| compound | space group | system | functional | remark | effective mass of electrons [m_0] | experiment |
|---|---|---|---|---|---|---|
| Mg6TiO8 | Fm-3m | +2% uniaxial strain along [001] | DFT-PBEsol | doubtful | 2.81 | - |
| C7H6N2 | P21 | - | r2SCAN+D3(BJ) | - | 2.79 | - |
| ordered Mg₀.₅Zn₀.₅O | I4̄2d | ε_biax = +0.75% in the (001) plane | DFT-PBEsol | - | 0.27 | - |
| CoP₂O₆ | P3̄1m | - | optPBE-vdW | not the ground state | 3.80 | - |
| Zn₇PbO₈ | P3m1 | - | DFT (r2SCAN) | - | 0.63 | - |
| Ag2SiS3 | P21/c | +1% biaxial strain in the (001) plane | DFT (r2SCAN) | - | 0.26 | - |
| Ni2FeTaO6 | R3 | - | hybrid DFT (HSE06) | doubtful | 2.69 | - |
| ordered LiIn₀.₅Ga₀.₅S₀.₅Se₁.₅ | P1 | - | hybrid DFT (HSE06) | - | 0.27 | - |
| C₁₄H₈Se₂ | P2₁/c | ε_biax = +2% in the (100) plane | rVV10 | - | 2.15 | - |
| ordered InAl₀.₅Ga₀.₅Se₃ | R3m | [112̄0] axis strained by +1.5%, remaining dimensions unchanged | rev-vdW-DF2 | - | 0.10 | - |
| BeAs₂ | C2/c | ε_biax = +1.6% in the (001) plane | LAK | - | 0.23 | - |
| Ga₂BaB₂O₇ | R32 | - | hybrid DFT (HSE06) | - | 0.56 | - |
| GaInAl₄P₄As₂ | Cm | - | DFT (r2SCAN) | - | 0.34 | - |
| LaCrS3 | R-3 | - | DFT (r2SCAN) | doubtful | 0.63 | - |
| ordered In₀.₄Al₀.₆P | R3m | ε_biax = +2% in the (0001) plane | TPSS | - | 0.37 | - |
| C₂CdN₂ | P4₂/mnm | - | GLLB-SC | - | 1.03 | - |
| Be₃Cd₄S₆Se | R3m | - | DFT (r2SCAN) | - | 0.26 | - |
| Pt₄AsN₇ | R3 | - | DFT (r2SCAN) | doubtful: the gap is so narrow that the bands may be inverted | 0.25 | - |
| C₁₂H₁₂N₂Te₂ | P1̄ | at 2 gigapascals | TASK | - | 0.98 | - |
| In₄CsI₅ | R3̄m | - | hybrid DFT (HSE06) | - | 0.40 | - |
| ordered CaSn₀.₅Si₀.₅P₂ | I4̄ | constrained to the Cd₂SnSiP₄ lattice | DFT-PBEsol | doubtful | 0.65 | - |
| Na2SeS | P63mc | +1.6% biaxial strain in the (10-10) plane, other dimensions held | DFT (LDA) | - | 0.30 | - |
| AlPS₂Se₂ | P1 | - | PBEsol+D3(BJ) | - | 0.83 | - |
| Mg₂SnF₆ | P6̄2m | - | SCAN | - | 0.62 | - |
| TlCu2InCl6 | R-3 | - | DFT-PBEsol | - | 0.39 | - |
| HfIn₂MgN₄ | P2/m | - | DFT-PBEsol | - | 0.26 | - |
| SiHBr3 | P63 | - | rVV10 | - | 0.77 | - |
| SrTiIrGa | F-43m | - | DFT (LDA) | doubtful | 0.94 | - |
| CuRb₂Cl₃ | I4/mmm | - | DFT-PBEsol | - | 0.43 | - |
| AlGa3Sn4O14 | P1 | on the lattice of AlGa3Ge4O14 | DFT (r2SCAN) | doubtful: a control may not isolate what it is meant to, or may not be quite as described | 0.28 | - |
| CuC₂N₃ | Pnma | +2% (001) biaxial strain, out-of-plane dimension fixed | DFT (r2SCAN) | doubtful | 0.57 | - |
| TiS₂ | P6₃mc | - | HSE12s | - | 0.69 | TiS2 (C6, P-3m1): electron mass = 1.5 m_e (single crystal, 9e+20 carriers per cm³, 298 K, n-type, Ti-rich) |